Compound; Symmetry; Case; Theory; Remark; Result
amorphous indium gallium oxide with an atomic In:Ga ratio of 3:1; -; O atom (bonded to 3 In at 2.10 to 2.16 Å), sample 6, generated by quenching, no defect introduced; r²SCAN with semicore states; "such values missed their lab check; a learned potential made the glass"; ¹⁷O NMR quadrupolar coupling parameter C_Q 3.95 MHz
clean NiSi(010) surface (indexed in Pnma with b as the shortest axis); -; "Cl atom (in Cl3Ta; bonded to Ta) of reacted TaCl5 (split into Cl3Ta (on Ni and Si) and 2 × Cl (on Si)), coverage 0.89 × 10¹⁴ cm⁻²"; PBEsol ΔSCF on r²SCAN+rVV10 geometries; "not checked against measurements; the thin slab distorts; the surface is metastable, as it has a lower form; other products may be lower"; ΔEB(Cl 2p3/2) + Φ(adsorbate-free surface), relative to the average over 5 Cl bonded to Ta in gaseous TaCl5 -2.42 eV
NH3(ads) → NH2(ads) + H(ads) on Ir(111) with 1.9 nm⁻² of preadsorbed hexafluoroacetylacetonate; -; 1.61 nm² cell, hfac: hexafluoroacetylacetonate; optB88-vdW//rev-vdW-DF2; "the same calculation in rev-vdW-DF2 missed its lab check on clean surfaces' barriers; any barrier to entering the layer is left out"; energy of the activated complex relative to the reactant in the gas phase 0.09 eV
glassy SiO2 of low density; -; reaction Si-O + H2 → Si-H + H-O of one molecule with one Si-O bond, lowest-lying among such bonds considered; PBE0-D3(BJ) on r²SCAN+rVV10 geometries; "the same calculation in r2SCAN+rVV10 missed its lab check on reaction energies; the glass is a bond-switching model"; reaction energy relative to the gas-phase molecule and the pristine glass (negative = exothermic) 0.27 eV
gaseous SnCl3(NHMe); -; name: trichloro(methylamido)tin; binary-encounter-Bethe (BEB) theory on G0W0 levels//ωB97X-D3(BJ); not checked against measurements; peak position of the electron-impact ionization cross section 70 eV
hydroxylated (001) face of monoclinic-phase HfO2 bearing 7.6 bridging OH groups per square nanometer; -; "surface O atom (bonded to 2 Hf, and to B of the adsorbate; accepting an H bond from O; 0.1 Å below the adsorbate-free surface's top heavy atom) beside intact adsorbed BF3, coverage 0.95 × 10¹⁴ cm⁻²"; PBEsol ΔSCF on r²SCAN+rVV10 geometries; its lab check passed, but had no case like this; "BE(O 1s) relative to E_vac of the surface prior to adsorption (single-line experimental calibration) 536.45 eV; O 1s relative binding energy (substrate line set to zero) 1.05 eV"
aqueous-phase hydrolysis of the Zn-S linkage by water in the Zn(OH)(H2O)2-SH cluster representing ZnS; -; hydrolysis pathway, in pure water, 3 extra water molecules treated explicitly; ωB97M-V/C-PCM//B3LYP-D4; "this method missed its lab check; the change with temperature is unreliable; the metal has fewer neighbors than in many solids, so may react far more easily than its film; the metal may hold too few waters; ωB97M-V's barriers on metals are below measured ones"; "log10 of the reaction rate per bond in 1/s from the Eyring equation for pure water at 80 °C 3.5; log10 of the reaction rate per bond in 1/s from the Eyring equation for pure water at 160 °C 4.6"
theta-Al2O3; No. 12; vacancy–magnesium complex (V(Al)–Mg(Al)), charge -1, spin 3/2, on the Al site with 4 O at a mean 1.77 Å and the Al site with 6 O at a mean 1.93 Å, about Cs symmetry, nucleus: Al with 6 O at 1.80 to 1.99 Å, part of the defect, 6.25 Å from the atom with the most spin; PBEsol on HSE06 geometries; "the ground state is unsure; the isotropic part lacks core polarization"; "²⁷Al Fermi contact coupling A_iso -5.29 MHz; ²⁷Al anisotropic hyperfine constant b (A∥ = a + 2b) 0.23 MHz"
W adatom on pseudomorphic 2 ML Ru/Rh(111); -; -; transition-state theory on RPBE with PBEsol's prefactor; "not checked against measurements; the added element's arrangement is assumed"; "single-path hopping rate in the most favourable direction at 25 °C 160 s⁻¹; single-path hopping rate in the most favourable direction at 100 °C 18000 s⁻¹; single-path hopping rate in the most favourable direction at 250 °C 3.9e+06 s⁻¹; single-path hopping rate in the most favourable direction at 400 °C 7.6e+07 s⁻¹"
4H-SiC; No. 186; carbon–carbon complex (C(i)–C(Si)), 4H polytype, charge +1, spin 1/2, on the quasi-cubic site of Si, about Cs symmetry, nucleus: C with 1 C at 1.47 Å and 3 Si at 1.92 to 2.04 Å, 2.41 Å from the atom with the most spin; HSE06 hybrid DFT; -; "¹³C isotropic hyperfine parameter a_iso 32.4 MHz; ¹³C anisotropic hyperfine parameter b (A∥ = a + 2b) 2.56 MHz; spin density integrated over the atom's Voronoi cell 0.022 electrons; integrated s spin density inside the atomic PAW sphere 0.005 electrons; p-orbital spin population in the atom's PAW sphere 0.011 electrons"
H loss from CH3OH* to give CH2OH* and H* on the Si-terminated (210) facet of HfSi (axis convention b < c < a); -; -; optB88-vdW//rev-vdW-DF2; the same calculation in rev-vdW-DF2 missed its lab check; "energy barrier for the surface reaction from the adsorbed initial state 1.45 eV; energy of the activated complex relative to the reactant in the gas phase 0.25 eV"
Mo(CH2CHCH2)3 on the (110) surface of molybdenum precovered with 9.1 oxygen atoms per nm²; -; lateral cell area: 1.75 nm²; RPBE//rev-vdW-DF2; the same calculation in rev-vdW-DF2 missed its lab check on clean surfaces; "formation energy relative to Mo(s), CH4(g) and H2(g) 11.64 eV; E_ads − E_ads(clean surface), positive if weaker 2.30 eV"
ZnInGaO4; R3m; Sb on Zn's site, ordered model, charge +1, no free-carrier scattering, 1e20 defects/cm³; HSE06 (partly with r²SCAN force constants) + T-matrix and Boltzmann transport; "the same calculation in r2SCAN missed its lab check on dopants that give free carriers; the defect's scattering is probably a little low; the real, disordered material conducts heat much less well"; "average inverse relaxation time for phonon-defect scattering at 0.5 THz (force-constant change ΔK only) 0.84 ns⁻¹; average inverse relaxation time for phonon-defect scattering at 1 THz (force-constant change ΔK only) 24 ns⁻¹"
beta-Ga2O3; -; titanium–beryllium complex (Ti(Ga)–Be(Ga)), lowest-energy configuration for each charge state; r2SCAN meta-GGA; "the supercell may bias an open shell's anisotropy; not checked against measurements"; "minimum principal component of the elastic dipole tensor, charge state -1, Fermi level at the valence band maximum (positive for expansion) -5.6 eV; middle eigenvalue of the elastic dipole tensor, charge state -1, EF at the valence band maximum (positive for lattice expansion) -3.7 eV; largest eigenvalue of the defect force-dipole tensor at charge -1, with the Fermi level at the valence band edge (positive when the defect expands the lattice) -3.2 eV"
a single Nb adatom on bare AlN(10-10); -; -; HSE06+D3(BJ)//r²SCAN+rVV10; "the same calculation in r2SCAN+rVV10 missed its lab check on metal adatoms; functionals disagree on its spin"; ΔE_ads from the free atom (negative = exothermic) -3.832 eV
Si–H bond cleavage in Si(SiH3)3-H (Si cluster model) by H2O in aqueous solution; -; no-adduct direct mechanism, +1 explicit H2O, neat water; ωB97M-V/SMD//B3LYP-D4; this method missed its lab check; "relative Gibbs energy of the pre-reactive complex (25 °C, separated reactants as zero) 20.7 kJ mol⁻¹; ΔGTS relative to the free reactants at 25 °C (Si–O formed, Si–H broken, 2 H transferred) 175.2 kJ mol⁻¹; ΔGPC relative to isolated reactants (T = 25 °C) -18.7 kJ mol⁻¹"
antipolar orthorhombic (Pbca) Hf0.5Zr0.5O2 co-doped with 6.25 cat.% Zn and 6.25 cat.% W; -; zero stress, one Hf14Zr14Zn2W2O64 special quasirandom structure (SQS); HSE06 on r²SCAN+rVV10 geometries; not checked against measurements; "highest occupied level relative to that of the polar Pca2_1 phase, aligned at the anions 0.00 eV; ΔEC relative to the polar Pca21 phase (aligned at the anions) -0.07 eV"
gallium arsenide GaAs; No. 216; Si substituting for Ga at the Ga-core Lomer edge dislocation, Burgers vector 1/2⟨110⟩, line along ⟨110⟩, glide plane (001), core structure: 5/7 ring, one defect per 16.0 Å of line; dielectric-dependent r²SCAN hybrid on r²SCAN geometries; "the same calculation in r2SCAN missed its lab check in Si; includes the potential of a charged line, which depends on the cell; the crystal between the cell's cores is strongly sheared"; defect–dislocation binding energy for q = +1, positive for attraction 1.05 eV
CH3O adsorbed on a (0001) ruthenium surface already carrying 2.5 acetylacetonate groups per square nanometer; -; 1.59 nm² cell, acac: acetylacetonate; optB88-vdW//rev-vdW-DF2; "the same calculation in rev-vdW-DF2 missed its lab check on clean surfaces; the clean surface's cell may differ in width"; E_ads − E_ads(clean surface), positive if weaker 0.04 eV
the reaction CH2C(CH)CH* → CH2CCH* + CH* on Al/Ru-terminated RuAl(110); -; -; rev-vdW-DF2; not checked against measurements; ΔrE for separately adsorbed species -0.74 eV
amorphous Si2N2O with 1.7 NH2, 3.4 OH and 3.4 NH per nm²; -; "etch step (*O)Si(OH)3 + H2O(g) → *OH + Si(OH)4(g) (H2O breaking the last Si-O back bond, with a neighbouring group of the surface as the proton's relay; once the site has reacted with 2 H2O), at the Si that starts bonded to O at 1.62, O at 1.62, O at 1.63 and O at 1.63 Å, whose 1.62 Å bond breaks, 1.18 nm² cell"; transition-state theory on rev-vdW-DF2//r²SCAN+rVV10; "r2SCAN+rVV10 missed its lab check on barriers; its edge-sharing tetrahedra may be unusually reactive; one patch of a glass that a learned potential made; one site of one small amorphous model; the products lie above the transition state; the surface is metastable, as it has a lower form"; "decadic logarithm of the barrier-crossing frequency per vacant site in s⁻¹ from the gas at 1 Torr and 25 °C -12.0; decadic logarithm of the barrier-crossing frequency per vacant site in s⁻¹ from the gas at 1 Torr and 250 °C -5.9; decadic logarithm of the barrier-crossing frequency per vacant site in s⁻¹ from the gas at 1 Torr and 600 °C -2.6; log10 k (k in s⁻¹, reaction from the adsorbed state, 25 °C) -8.4; log10 k (k in s⁻¹, reaction from the adsorbed state, 250 °C) 0.5; log10 k (k in s⁻¹, reaction from the adsorbed state, 600 °C) 5.2"
dimerized Si(100) slab (2×1 reconstruction, one terminal H per dimer atom); -; band of the antisymmetric N-C stretch of CH3 bonded to N (2 modes per cell) at the reacting site after the step Si-H* + HfCp(NMe2)3 → Si-Hf(C5H5)(NMe2)2* + HNMe2, A_cell = 1.2 nm²; r²SCAN+rVV10; the product may have lower forms; "mean internuclear distance r of the bonds taking part in the stretch 1.448 Å; interatomic force constant along the bond axis, from the Cartesian Hessian 20.2 eV/Å²; contribution of the assigned motion to the band 80 %"
one Zr atom on free-standing monolayer 1H-MoSe2 with one Se vacancy in the upper face; -; -; HSE06+rVV10 on r²SCAN+rVV10 geometries; "not checked against measurements; from below, a trap on the path costs more to leave; the highest hop lies on one face, not in the crossing; assumes that the spin changes freely"; "out-of-plane diffusion barrier across the sheet from the top side, from the landing site 4.30 eV; energy barrier for penetration through the sheet from below, measured from the landing site 0.62 eV"
non-crystalline SiO2 with 1 mol of OH per 6 mol of Si (simulation cell Si36O75H6); -; reaction Si-OH + HBr → Si-Br + H2O of one molecule with one Si-OH bond, at one 1.61 Å bond picked as typical, with the attacked Si bonded to 4 O, and the leaving O to 1 H and 1 Si at an angle of 125° to the bond, in the product; r²SCAN+rVV10; the glass is a bond-switching model; "Bader charge on Si at the site of attack 3.15 e; Bader effective charge of the Br atom originating from the molecule -0.70 e"